DFT results

Compound & Case & Method & Remark & Result \\
\hline
bare W(110) & reaction HfCl4 → HfCl3* + Cl* at a full inhibitor layer of benzaldehyde (bound by benzaldehyde → C7H5O* + ½ H2; 2.0 per nm²), 1.48 nm² cell & rev-vdW-DF2//r2SCAN+rVV10 & not checked against measurements; from a constrained structure, not a true saddle; the inhibitors move aside, over an unknown barrier & energy of the transition state with respect to the separated reactants -1.18 eV; activation barrier from the adsorbed state 0.05 eV; shift of the transition-state energy by the inhibitor, inhibited less uninhibited surface, each at its best site 1.44 eV \\
clean Ru(0001) & reaction HfCp(NMe2)3 → C11H22HfN3* + H* (by C-H scission; HfCp(NMe2)3 = (cyclopentadienyl)tris(dimethylamido)hafnium) at a full inhibitor layer of pyridine (bound by pyridine → pyridine*; 2.5 per nm²), 1.57 nm² cell & optB88-vdW//r2SCAN+rVV10 & not checked against measurements; an unconfirmed saddle & energy of the transition state with respect to the separated reactants 0.08 eV; activation barrier from the adsorbed state 1.15 eV; shift of the transition-state energy by the inhibitor, inhibited less uninhibited surface, each at its best site 2.25 eV \\
amorphous Al$_{2}$O$_{3}$ with 7.2 OH/nm² & reaction O-H* + Hf(NMe2)4 → O-Hf(NMe2)3* + HNMe2 (Hf(NMe2)4 = tetrakis(dimethylamido)hafnium) at a full inhibitor layer of acetylacetone (enol) (bound by Hacac + OH* → C5H7O2* + H2O; 3.6 per nm²), 1.11 nm² cell & optB88-vdW//r2SCAN+rVV10 & not checked against measurements; from a constrained structure, not a true saddle; one patch of a glass that a learned potential made; the slab has a lower form & energy of the transition state with respect to the separated reactants 0.79 eV; activation barrier from the adsorbed state 1.73 eV \\
amorphous SiO$_{2}$ with 4.1 OH/nm² & reaction Mo(CO)6 → Mo(CO)5* + CO at a full inhibitor layer of butyl(dimethylamino)dimethylsilane (bound by SiMe2(nBu)(NMe2) + H* → SiC6H15* + C2H7N; 2.1 per nm²), less one molecule per cell,, 1.45 nm² cell & rev-vdW-DF2//r2SCAN+rVV10 & not checked against measurements; one patch of a glass that a learned potential made; the slab has a lower form & energy of the transition state with respect to the separated reactants 0.93 eV; activation barrier from the adsorbed state 1.40 eV; shift of the transition-state energy by the inhibitor, inhibited less uninhibited surface, each at its best site 0.41 eV; ΔE, separated reactants → adsorbed products 0.57 eV; net reaction energy with reactants and products at infinite separation 0.77 eV \\